Calculations on the Fe-Rh-Zn-Sn compound FeRh4Zn2Sn (P4/mmm) with MACE-MPA-0 (machine-learned potential) yield a shear modulus (Hill average) of 64.81 GPa, a Young's modulus (Hill average) of 173.5 GPa, an elastic constant C11 of 283.9 GPa, an elastic constant C12 of 94.10 GPa, an elastic constant C13 of 158.3 GPa and an elastic constant C33 of 220.9 GPa.
Calculations on SiSeS (P-4m2) with rev-vdW-DF2 yield a shear modulus (Hill average) of 17.86 GPa, a Young's modulus (Hill average) of 45.52 GPa, an elastic constant C11 of 154.5 GPa, an elastic constant C12 of -4.42 GPa and an elastic constant C13 of 11.72 GPa.
With PET-OMat-S (machine-learned potential), we obtain for Fe7AlN2 (P4/mmm) a shear modulus (Hill average) of 59.91 GPa, a Young's modulus (Hill average) of 157.0 GPa, an elastic constant C11 of 237.3 GPa, an elastic constant C12 of 72.39 GPa, an elastic constant C13 of 87.50 GPa and an elastic constant C33 of 278.0 GPa.
Calculations on In3Al2BP6 (P3m1) with MACE-MPA-0 (machine-learned potential) yield a shear modulus (Hill average) of 28.11 GPa, a Young's modulus (Hill average) of 75.39 GPa, an elastic constant C11 of 113.2 GPa, an elastic constant C12 of 65.77 GPa, an elastic constant C13 of 50.18 GPa and an elastic constant C33 of 155.7 GPa.
With PBEsol, we obtain for magnesium antimonate (P-42_1m) a shear modulus (Hill average) of 79.05 GPa, a Young's modulus (Hill average) of 203.6 GPa, an elastic constant C11 of 213.7 GPa, an elastic constant C12 of 147.1 GPa, an elastic constant C13 of 106.0 GPa and an elastic constant C33 of 296.1 GPa.
Calculations on lead lanthanum tantalum oxide (Pb2LaTaO6) (R-3) with SevenNet-l3i5 (machine-learned potential) yield a shear modulus (Hill average) of 32.68 GPa, a Young's modulus (Hill average) of 87.36 GPa, an elastic constant C11 of 136.0 GPa, an elastic constant C12 of 83.08 GPa, an elastic constant C13 of 57.00 GPa and an elastic constant C33 of 138.1 GPa.
Calculations on CuSbN2 (I-42d) with PET-OMAD-S (machine-learned potential) yield a shear modulus (Hill average) of 34.89 GPa, a Young's modulus (Hill average) of 96.36 GPa, an elastic constant C11 of 154.2 GPa, an elastic constant C12 of 119.4 GPa, an elastic constant C13 of 122.4 GPa and an elastic constant C33 of 180.9 GPa.
With MACE-MPA-0 (machine-learned potential), we obtain for the Cr-Co-Al compound CrCo4Al3 (P4/mmm) a shear modulus (Hill average) of 92.58 GPa, a Young's modulus (Hill average) of 236.9 GPa, an elastic constant C11 of 262.0 GPa, an elastic constant C12 of 113.9 GPa, an elastic constant C13 of 156.0 GPa and an elastic constant C33 of 236.4 GPa.